Calculated properties

| Formula | Space group | Case | Functional | Remark | Formation enthalpy [eV] |
|---|---|---|---|---|---|
| Ti3GaC | Cmmm | neutral Ti interstitial, 30-atom cell, from the pure elements | LDA | doubtful: it includes the strain energy of another functional's geometry | 1.3 |
| MgZn2SSe2 | I-4m2, No. 119 | neutral missing S atom (v_S), 54-atom cell, μ_i = μ_i(pure element) | r2SCAN+D3(BJ)-ATM+SOC | doubtful: it includes the strain energy of another functional's geometry | 4.5 |
| barium dibromide | P31m, No. 157 | neutral interstitial H atom (H_i), Br-rich environment, 27 atoms per supercell | r²SCAN | - | 2.2 |
| Y2In3Al3N8 | P-4, No. 81 | neutral In antisite on the Al site (In_Al) (site 1 of 2), 32-atom cell, μ_i = μ_i(pure element) | PET-OMat-S (machine-learned potential) | - | 3.0 |